Computed values

LuCrB$_4$ in Pbam, orthorhombic by r²SCAN => ρ$_{calc}$ 7.95 g/cm3, energy relative to the most stable decomposition products -135 meV per atom, atomisation energy per atom 6.16 eV/atom, density of states at the Fermi energy 0.03 per eV per atom
ThZrSb in I4/mmm, tetragonal by r2SCAN+rVV10 => total magnetic moment per atom 0.00 μ_B/atom
CsSb$_2$I$_7$ in Fmm2, orthorhombic by r2SCAN+rVV10 => electron effective mass for density of states calculations 0.40 mₑ, electron effective mass in the lightest direction 0.14 mₑ, m*$_e$ along the heaviest axis 2.81 mₑ, vertical energy gap from the conduction band edge to the next band up 0.22 eV, DOS effective mass m$_d$* for holes 0.55 mₑ, effective hole mass m$_h$* along the direction of smallest mass 0.28 mₑ
PbBiHg$_2$F$_7$ in P1, triclinic by HSE06 => atomic volume 20.6 Å^3/atom
KPbLaF6 in P-6 by r2SCAN+rVV10 => ρ$_{calc}$ 6.04 g/cm3, energy relative to the most stable decomposition products -6 meV per atom, atomisation energy per atom 5.09 eV/atom
Ba2NbN3 in C2/c by r2SCAN+rVV10 => ρ$_{calc}$ 5.71 g/cm3, energy relative to the most stable decomposition products -113 meV per atom, atomisation energy per atom 5.58 eV/atom
Li$_2$BiSe$_2$Br in P$\bar{3}$m1, trigonal by a learned potential, which relaxed it where DFT didn't => MLIP-relaxed volume 22.54 Å^3/atom, MLIP formation energy of the MLIP-relaxed structure -1.078 eV/atom, MLIP E$_{hull}$ (MLIP-relaxed structure) 19 meV per atom
Pa$_3$Mo$_3$Ga$_8$ in Immm, orthorhombic by r²SCAN => ρ$_{calc}$ 9.97 g/cm3, atomisation energy per atom 4.50 eV/atom, density of states at the Fermi energy 0.642 per eV per atom
Al$_3$SiCN$_3$ in Pmn2$_1$, orthorhombic by r2SCAN+D4 => electron band mass 0.52 mₑ
NaTlF$_4$ in P4/mmm, tetragonal by the Bethe-Salpeter equation (on r2SCAN's bands) => total oscillator strength f$_{tot}$ of the first bright exciton 2.91 per nm³, E(S$_1$) − E(T$_1$) 142.5 meV, oscillator strength of the first bright exciton along its strongest polarization direction 4.4 per nm³, S$_1$ exciton binding energy (BSE) 1.006 eV, energy separation from S$_1$ to the first bright excitonic state 527 meV
211 MAX phase Ti$_2$AlC by phonons alone in PBEsol, at 300 K => electron mean free path at room temperature 15.8 nm
LiAs$_2$PO$_7$ in P2$_1$, monoclinic by DD-r2SCANH with spin-orbit coupling => DD-r²SCANH E$_g$(min. direct) − E$_g$(fundamental) 0.17 eV